Formula	Symmetry	Case	Theory	Remark	Quadrupole coupling eQVzz/h of ⁹⁵Mo [MHz]
monoclinic HfO2	P21/c	Mo on Hf's site, charge +1, spin 1/2, about C1 symmetry, nucleus: Mo with 7 O at 1.89 to 2.26 Å, part of the defect and with the most spin	PBEsol on HSE06 geometries	not checked against measurements	9.67
diamond cubic elemental silicon	-	Mo on a lattice site, charge -1, spin 1/2, about D2d symmetry, nucleus: Mo with 4 Si at 2.41 Å, part of the defect and with the most spin	PBEsol on HSE06 geometries	not checked against measurements	-2.66